TASK on r2SCAN geometries predicts that MgZnO2 (Pmc2₁) with 6.25% Zr substitution for Zn (1.3×10²¹ cm⁻³) (ordered-alloy model without spin-orbit coupling, periodic arrangement of neutral dopant atoms, undoped bulk r2SCAN cell dimensions) (remark: not checked against measurements; the conduction band edge is ill-defined) has a shift on doping of the lowest level into which the conduction band edge splits of -0.807 eV, a spectral weight of the lowest level into which the conduction band edge splits of 47 %, a shift on doping of the second-lowest level into which the conduction band edge splits of 0.726 eV and a spectral weight of the second-lowest level into which the conduction band edge splits of 46 %.
r2SCAN+rVV10 gives a substrate-free HfO2 film 6 cation layers thick, cut parallel to the (001) plane of the monoclinic P21/c crystal (2×1 lateral cell (53 Å²), no adsorbates, 2 substitutional Sc at Hf sites and 1 V_O, dopants in the subsurface cation layer) (remark: not checked against measurements) a mean change on doping in the bond vectors of cation layer 1 (counted from the face near the dopants) of 0.26 Å, a mean change on doping in the bond vectors of cation layer 2 (counted from the face near the dopants) of 0.31 Å, a mean change on doping in the bond vectors of cation layer 3 (counted from the face near the dopants) of 0.07 Å, a mean change on doping in the bond vectors of cation layer 4 (counted from the face near the dopants) of 0.03 Å, a mean change on doping in the bond vectors of cation layer 5 (counted from the face near the dopants) of 0.02 Å and a mean change on doping in the bond vectors of cation layer 6 (counted from the face near the dopants) of 0.01 Å.
DFT (r2SCAN) predicts that a vacancy on the molybdenum sublattice complexed with hydrogen at an interstitial site in 2H-moly disulfide in No. 194 (2H polytype, at the measured lattice, charge -3, atom: S with 1 H at 1.36 Å and 2 Mo at 2.43 Å, 1.4 Å from the defect) has a Bader charge of S (ground state) of -0.23 e and a change in the Bader charge of S (from the perfect crystal) of 0.39 e.
harmonic transition-state theory on r2SCAN+rVV10//rev-vdW-DF2 predicts that the reaction N2H4* → 2 NH2* on Mo(321) precovered with 7.2 Cl per nm² (1.11 nm² cell) (remark: the same calculation in rev-vdW-DF2 missed its lab check on clean surfaces' barriers) has a log10 of the forward rate constant in s⁻¹ (200 °C) of 7.5, a log10 of the forward rate constant in s⁻¹ (300 °C) of 8.6, a log10 of the forward rate constant in s⁻¹ (400 °C) of 9.3 and a log10 of the backward rate constant in s⁻¹ (300 °C, per site at unit coverages) of -17.8.
PBE0-D3(BJ)/SMD//B3LYP-D4 predicts that the aqueous reaction of water with the WO3 model cluster WO2(OH)-OWO2OH that breaks the W–O bond (1 extra explicit H2O, pure water with no added etchant, hydrolytic mechanism) (remark: this method missed its lab check; includes the metal's uptake of water; the metal may hold too few waters; forms with a further bridge, which can be much lower, were left out) has a Gibbs energy of the reactant complex relative to the separated reactants (25 °C) of -12.3 kJ/mol, a Gibbs energy of the transition state relative to the separated reactants (W-O breaks, 25 °C) of 19.9 kJ/mol and a Gibbs energy of the product complex relative to the separated reactants (25 °C) of 0.9 kJ/mol.
DFT (r2SCAN) predicts that a Zn atom (bonded to 4 O; 3.91 Å from the defect) at an O vacancy holding one H (charge -1; as H on metal; the missing O was bonded to 1 In and 3 Zn; nearest metals In at 1.7 Å, Zn at 1.9 Å, Zn at 2.0 Å, Zn at 2.2 Å and Zn at 3.1 Å) in a-InZnO (In:Zn = 1:3) (remark: such values missed their lab check; a learned potential made the glass; it may ionize in a larger cell; metals trap two of the electrons, and in HSE06 such forms are almost never as stable as charge +1) has a quadrupole coupling C_Q of ⁶⁷Zn of 12.9 MHz and a field-gradient asymmetry η of 0.47.
r2SCAN with semicore states gives an In atom (bonded to 6 O at 2.10 to 2.26 Å) in a-InGaO (In:Ga = 3:1) (quenched sample no. 7, free of defects) (remark: such values missed their lab check, which had only other elements; a learned potential made the glass; the sign means little, as η is near 1) a quadrupole coupling C_Q of ¹¹⁵In of -89 MHz.
DD-r2SCAN predicts that a fluorine-on-nitrogen substitution complexed with a germanium-on-gallium substitution in hexagonal gallium mononitride (total magnetization (μB): 0 for q = +3, 1 for q = +2) (remark: one charge is never the lowest (negative U); the pair isn't bound at some charges; one vibration describes it poorly; such barriers missed their lab check, and real ones can be far lower) has a classical capture barrier from the configuration-coordinate curves (hole capture at charge +2) of 0.01 eV.
HSE06 on r2SCAN+rVV10 geometries gives antipolar orthorhombic Pbca Hf0.5Zr0.5O2 with cation fractions of 6.25% magnesium and 12.5% tantalum (0 GPa, Hf13Zr13Ta4Mg2O64 quasirandom supercell, single configuration) (remark: not checked against measurements) a highest filled level relative to the polar Pca21 phase's (aligned at the anions) of 0.08 eV and a lowest empty level relative to the polar Pca21 phase's (aligned at the anions) of -0.14 eV.
DD-RSH-CAM gives a niobium-on-gallium substitution in CuAu-I GaAlAs2 (ordered alloy) an emission width at 300 K (electron capture at charge +1) of 0.21 eV.
DFT (r2SCAN) gives an In atom (with a share of the trapped electrons; neighbours O at 2.21, 2.26 and 2.31 Å; nearest metal Zn at 2.75 Å; 1.64 Å from the defect) at an O vacancy holding one H (charge -1; as H on metal; the missing O was bonded to 1 In, 1 Ga and 1 Zn; nearest metals In at 1.6 Å, Zn at 1.9 Å, Ga at 2.1 Å, Ga at 3.1 Å and Ga at 3.3 Å) in amorphous In-Ga-Zn-O (In:Ga:Zn = 1:2:1) (remark: a learned potential made the glass; it may ionize in a larger cell; metals trap two of the electrons, and in HSE06 such forms are almost never as stable as charge +1; includes a lasting rearrangement of the glass) a gain of s electrons in the atom's sphere (relative to the same atom without the defect) of 0.37.
DFT (r2SCAN) gives the recoil ejection of Cu from the surface of initially bare Cu(110), then modified (added Cl: 8.4 per nm²) (kick along the outward normal to the Cu atom, which has 7 Cu-Cu and 2 Cu-Cl bonds to the surface and lies 1.82 Å below the highest atom, 0.72 nm² cell at 0 K) (remark: this method missed its lab check on differences between elements' cohesive energies) a frozen-atom removal energy (to take neutral Cu far away with every atom frozen) of 4.49 eV.
BEEF-vdW on rev-vdW-DF2 geometries gives an ordered monolayer of the alcohol C4H10O (R-OH → RO* + H*, R = butyl, H* on a surface anion) on bare MgO(100) (3.79 molecules per nm², 1 per cell) (remark: not checked against measurements; protons moved, so the layer isn't quite the equation's product) a reaction energy per molecule (from the uncoated surface and the gas, negative if favourable) of -0.73 eV.
r2SCAN with HSE06 band edges gives phosphorus at an interstitial site in cubic lanthanum sesquioxide in No. 206 (remark: a lower state may be missing) a highest stable charge of 5 e and a lowest stable charge of -3 e.
DFT (r2SCAN) predicts that bromine at an interstitial site in intermetallic Ru2Al3 in No. 139 (preferred site, Br with 2 Al and 4 Ru as neighbors, host Al displaced from regular lattice positions) (remark: rough, from a coarse k-mesh) has a relaxation volume of 29.1 Å³.
harmonic transition-state theory on optB88-vdW//rev-vdW-DF2 gives splitting of chemisorbed NH3 into adsorbed NH2 and a hydrogen adatom on Si-terminated Mo5Si3(110) (remark: the same calculation in rev-vdW-DF2 missed its lab check on barriers) a log10 of the forward rate constant in s⁻¹ (200 °C) of 3.7, a log10 of the forward rate constant in s⁻¹ (300 °C) of 5.2, a log10 of the forward rate constant in s⁻¹ (400 °C) of 6.2, a log10 of the backward rate constant in s⁻¹ (300 °C, per site at unit coverages) of -2.3 and a log10 of the reaction probability per collision from the gas (300 °C) of -3.0.